Computed values

| crystal | symmetry | system | theory | remark | result |
|---|---|---|---|---|---|
| AlBN2 | Pmc21 | (010) surface, 10.1 Å film | PBEsol | - | E_vac − E_VBM 5.32 eV |
| kesterite copper nickel tin selenide | - | gallium-for-tin substitution (Ga_Sn), 1 out of 4 | PBEsol | - | DOS within ~0.4 eV of E_F 0.610 states/eV per atom |
| ordered Sc0.625Al0.25In0.125N | Cmm2, orthorhombic | - | PET-MAD-S 1.6+D3(BJ) (machine-learned potential) | - | frequency of the highest optical mode at Γ in the computed cell 725.9 1/cm; mixing enthalpy with respect to Cmm2 Sc5Al3N8 and Cmm2 Sc5In3N8 33.04 meV per atom |
| ordered Ta0.25Nb0.75N | P-6m2, hexagonal | (11-20)-oriented surface, d_slab = 7.4 Å | PBE | - | electron work function 3.66 eV |
| NbTiSi4 | F222, orthorhombic | (110)-oriented surface, d_slab = 4.2 Å | PBE | - | average distance from each atom to its closest neighbor 2.502 Å; vertical distance between the film's topmost and bottommost nuclei 2.299 Å; minimum atomic pair distance r_min 2.458 Å |
| SnSSe | P6_3mc, hexagonal | 2D form, 3L | PBE+D3(BJ) | - | average distance from each atom to its closest neighbor 2.644 Å; thickness between the outermost atoms 15.02 Å; average spacing between adjacent layers 5.972 Å |
| nickel orthogermanate (Ni2GeO4) | Fd-3m, cubic | gallium-for-germanium substitution (Ga_Ge), 1 out of 4 | BLYP | doubtful: it includes the strain energy of another functional's geometry | substitution energy E_sub -0.58 eV |
| Al3BP4 | Cm, monoclinic | (010)-oriented surface, d_slab = 9.3 Å | PBE+D3(BJ) | - | E_vac − E_VBM 5.36 eV |